Calculated properties

With DD-r2SCAN, we obtain for O on N's site next to Sn on Ga's site in wurtzite GaN in P63mc (in its lowest form at each charge) (remark: the pair may not be bound; not checked against measurements) a (2+/0) charge transition level above the VBM of 2.72 eV, a dε(+2/0)/dP, referenced to the VBM of 5 meV/GPa and a pressure coefficient of EC − ε(+2/0) of 32 meV/GPa. With dielectric-dependent r2SCAN hybrid on r2SCAN geometries, we obtain for interstitial N at the Lomer edge dislocation in C in Fd-3m (Burgers vector 1/2⟨110⟩, line along ⟨110⟩, glide plane (001), core structure: 5/7 ring, one defect per 10.1 Å of line) (remark: the same calculation in r2SCAN missed its lab check in Si; the crystal between the cell's cores is strongly sheared) an Eb to the dislocation (Eb > 0 attractive), EF at midgap, q_core = -1, q_bulk = 0 of 7.33 eV.